Computed values

At the LAK ΔSCF on r2SCAN geometries level, a Zn atom (with a share of the trapped electrons; neighbours O at 1.98, 2.01 and 2.08 Å; nearest metal Ga at 2.50 Å; 1.42 Å from the defect) at an O vacancy with one H 2.4 Å away (charge -1; as H on metal; the missing O was bonded to 2 Ga and 1 Zn; the metals nearest to the vacant site are Zn at 1.4 Å, Ga at 1.4 Å, Ga at 2.0 Å, Zn at 3.4 Å and Zn at 3.7 Å) in a-InGaZnO$_4$ (cooling rate 3 K/ps) (remark: not checked against measurements; a learned potential made the glass; it may ionize in a larger cell; metals trap two of the electrons, and in HSE06 such forms are almost never as stable as charge +1; without the cell's charged background, about 0.2 eV higher per unit of positive charge) shows a Zn 2p binding energy relative to the average for zinc in the defect-free film of -0.38 eV.
According to r2SCAN ΔSCF, a Zn atom (neighbours O at 1.93, 1.93, 2.07 and 2.09 Å; nearest metal Zn at 2.71 Å; 3.06 Å from the defect) at interstitial H (charge +1; as a hydroxyl; nearest metals Zn at 2.5 Å, Ga at 2.7 Å, In at 2.8 Å, Zn at 3.0 Å and Zn at 3.1 Å) in amorphous In-Ga-Zn oxide (In:Ga:Zn = 1:3:6) (remark: not checked against measurements; a learned potential made the glass; without the cell's charged background, about 0.2 eV higher per unit of positive charge) has a Zn 2p binding energy relative to the average for zinc in the defect-free film of 0.63 eV.
At the LAK ΔSCF on r2SCAN geometries level, a Zn atom (neighbours O at 1.91, 2.00 and 2.05 Å; H at 1.62 Å; nearest metal Zn at 2.82 Å; 1.62 Å from the defect) at an O vacancy holding two H (charge 0; as two H on metals; the missing O was bonded to 2 Ga and 1 Zn; nearest metals Ga at 1.7 Å, Ga at 2.0 Å, Zn at 2.4 Å, Zn at 3.0 Å and Zn at 3.3 Å) in amorphous Ga-Zn oxide (Ga:Zn = 1:1) (remark: not checked against measurements; a learned potential made the glass) shows a Zn 2p binding energy relative to the average for zinc in the defect-free film of 0.14 eV.
At the LAK ΔSCF on r2SCAN geometries level, a Zn atom (neighbours O at 1.89, 1.89, 1.91 and 2.47 Å; nearest metal Zn at 3.02 Å) in non-crystalline In-Zn oxide of metal composition In:Zn = 2:1 (pristine structure from quench run 3) (remark: not checked against measurements; a learned potential made the glass) shows a Zn 2p binding energy relative to the average for zinc in the defect-free film of 0.53 eV.
At the r2SCAN ΔSCF level, a Zn atom (neighbours O at 1.89, 1.92, 1.99 and 2.03 Å; nearest metal Zn at 2.68 Å; 2.38 Å from the defect) at interstitial H (charge +1; as a hydroxyl; nearest metals Zn at 2.4 Å, Zn at 2.4 Å, Zn at 2.5 Å, Zn at 2.6 Å and In at 2.6 Å) in non-crystalline In-Zn oxide of metal composition In:Zn = 1:2 (remark: not checked against measurements; a learned potential made the glass; without the cell's charged background, about 0.2 eV higher per unit of positive charge) shows a Zn 2p binding energy relative to the average for zinc in the defect-free film of 0.45 eV.